First-principles data

DFT-r2SCAN run on Ga2In6Ni9Sn in P6/mmm finished: electrical resistivity at 300 K = 8 μΩ·cm
DFT-r2SCAN run on CaIr5 in P6/mmm finished: D_calc = 16.04 g cm⁻³, formation energy with respect to competing phases = 217 meV atom⁻¹, cohesive energy (E_coh) = 6.34 eV/atom, electronic DOS g(E_F) = 1.33 per eV per atom
r2SCAN+rVV10 run on MnAlSi in Fdd2 finished: modulus of rigidity = 114 GPa, E = 261 GPa
r2SCAN+rVV10 run on KIrTe2 in R-3m finished: magnetic moment per atom = 0.0 μB/atom
DFT-r2SCAN run on Al4Cu3Ga4Ni in I-42m finished: middle principal plasma frequency normalised by the highest = 1, solar absorptance of a flat surface = 27 %, daylight transmittance at a film thickness of 10 nm = 42 %, plasmonic FOM (−Re ε/Im ε) at 633 nm = 0.64, reflectivity at 633 nm = 54 %, reflectivity difference ΔR between polarisations at λ = 633 nm = 2 points
phonons alone in r2SCAN, at 300 K run on HfLuN2 in R-3m finished: mean free path of conduction electrons at 300 K with the r2SCAN meta-GGA = 9.6 nm
DFT-r2SCAN run on InNi2Pa2 in P4/mbm finished: enthalpy of formation = -0.4 eV/atom
r2SCAN+U run on O3TiV in R32 finished: enthalpy of formation = -2.9 eV/atom
DFT-r2SCAN run on S2Sc5Se4 in C2/m finished: cell volume per atom = 21 Å^3/atom
DFT-r2SCAN run on Al6Ca6Ga6Hf6La6O48SbSc(11-20) slab in R-3 finished: γ_surf = 1.5 J/m^2
DFT-HSE06 run on ordered Hf0.25Zr0.75O2 in P1 finished: BTE-calculated κ_latt in the direction of easiest heat flow at 300 K (DFT-HSE06) = 8.84 W/m-K
r2SCAN+rVV10 run on Bi2SnTe4 in R-3m finished: lowest optical phonon frequency = 30 1/cm, top of the phonon spectrum at Γ with the LO–TO correction applied = 143 1/cm
DFT-r2SCAN run on CdSnTe4Zn in I-4 finished: cell volume per atom = 34 Å^3/atom
DFT-r2SCAN run on BiNiO21Pb6Si6Tl in P-1 (remark: the magnetic order is undecided) finished: magnetic moment per atom = 0.0 μB/atom
DFT-r2SCAN run on Ti2BeB3 in P6/mmm finished: D_calc = 4.18 g cm⁻³, formation energy with respect to competing phases = 41 meV atom⁻¹, cohesive energy (E_coh) = 6.15 eV/atom, electronic DOS g(E_F) = 0.23 per eV per atom
DFT-r2SCAN run on Al2GeN4Zn in I-42m finished: ε(0) = 9